Simulation summary

Compound & Case & Method & Remark & ²H quadrupole coupling constant C_Q [MHz] & Asymmetry parameter of the nuclear quadrupole interaction \\
\hline
low-density a-InGaZnO4 model with ρ = 5.24 g·cm⁻³ & H atom (neighbours Zn at 1.59 Å (which has 3 O), Zn at 1.65 Å (3 O); nearest O at 2.55 and 2.62 Å) at an O vacancy holding one H (charge -1; as H on metal; the missing O was bonded to 1 Ga and 2 Zn; nearest metals Zn at 1.6 Å, Ga at 1.7 Å, Zn at 2.1 Å, Zn at 2.8 Å and Zn at 3.7 Å) & DFT (r2SCAN) & such values missed their lab check, which had only other elements; a learned potential made the glass; it may ionize in a larger cell; metals trap two of the electrons, and in HSE06 such forms are almost never as stable as charge +1 & 0.077 & 0.42 \\